Computed values

amorphous InGaO_x (In/Ga = 1/2), O atom (of a hydroxyl; neighbours Ga at 2.10 Å (which has 5 O), In at 2.18 Å (5 O), In at 2.32 Å (6 O); H at 0.976 Å; 0.98 Å from the defect) at interstitial H (charge -1; as a hydroxyl; nearest metals Ga at 2.5 Å, Ga at 2.6 Å, In at 2.6 Å, Ga at 2.8 Å and In at 2.8 Å); HSE06 ΔSCF on r²SCAN geometries (remark: a learned potential made the glass; metals trap two of the electrons, and in HSE06 such forms are almost never as stable as charge +1; includes a lasting rearrangement of the glass; without the cell's charged background, about 0.2 eV higher per unit of positive charge); O 1s XPS binding energy shift vs. the mean over O atoms in the defect-free film: 1.57 eV
amorphous HfO2 on amorphous InGaZn4O7, O atom (bonded to 3 Hf at 2.08 to 2.10 Å; 5.4 Å into the amorphous HfO2 from the interface) in a stack; PBEsol ΔSCF on HSE06 geometries (remark: atoms' shifts narrowly missed their lab check; one small model of the interface); core-level shift (CLS) of O 1s from its mean binding energy at interior sites of the amorphous HfO₂: 0.08 eV; initial-state (IS) term of the O 1s core-level shift (CLS) with the mean line inside the amorphous HfO₂ taken as zero: 0.03 eV; final-state contribution to the O 1s core-level shift relative to the mean line inside the amorphous HfO₂: 0.05 eV